First-principles data

scission of surface-bound CC(O)O into surface-bound CO2 and a carbon adatom on Ru(0001) by harmonic transition-state theory on optB88-vdW//rev-vdW-DF2 (remark: the same calculation in rev-vdW-DF2 missed its lab check on barriers) -> log₁₀ of the forward rate constant k_f (s⁻¹) at 200 °C 8.8, log₁₀ of the forward rate constant k_f (s⁻¹) at 300 °C 9.6, log₁₀ of the forward rate constant k_f (s⁻¹) at 400 °C 10.2, log10 of the reverse rate coefficient in s⁻¹ per surface site at 300 °C, for unit coverages of the reacting species 7.0
surface reaction acac(ads) + O(ads) → CH3C(O)CC(CH3)O(ads) + OH(ads) on Mo(110), acac: acetylacetonate by harmonic transition-state theory on optB88-vdW//rev-vdW-DF2 (remark: the same calculation in rev-vdW-DF2 missed its lab check on barriers) -> lg(k_f/s⁻¹) at 200 °C, site-normalised, unit coverages -3.5, lg(k_f/s⁻¹) at 300 °C, site-normalised, unit coverages -0.6, lg(k_f/s⁻¹) at 400 °C, site-normalised, unit coverages 1.4, log10 of the reverse rate coefficient in s⁻¹ per surface site at 300 °C, for unit coverages of the reacting species 4.2
the reaction OH* → H* + O* on Rh(111) precovered with 11.9 O per nm², 1.01 nm² cell by harmonic transition-state theory on optB88-vdW//rev-vdW-DF2 (remark: the same calculation in rev-vdW-DF2 missed its lab check on clean surfaces' barriers) -> log₁₀ of the forward rate constant k_f (s⁻¹) at 200 °C -1.9, log₁₀ of the forward rate constant k_f (s⁻¹) at 300 °C 0.7, log₁₀ of the forward rate constant k_f (s⁻¹) at 400 °C 2.6, log10 of the reverse rate coefficient in s⁻¹ per surface site at 300 °C, for unit coverages of the reacting species 5.9
CH2NH* → CH2* + NH* on the Si-terminated (10-11) surface of hexagonal MoSi2 by harmonic transition-state theory on r2SCAN+rVV10//rev-vdW-DF2 (remark: the same calculation in rev-vdW-DF2 missed its lab check on barriers) -> log₁₀ of the forward rate constant k_f (s⁻¹) at 200 °C -1.7, log₁₀ of the forward rate constant k_f (s⁻¹) at 300 °C 1.0, log₁₀ of the forward rate constant k_f (s⁻¹) at 400 °C 3.0, log10 of the reverse rate coefficient in s⁻¹ per surface site at 300 °C, for unit coverages of the reacting species -5.1, log10 γ at 300 °C, γ = reaction probability per gas-surface collision 0.0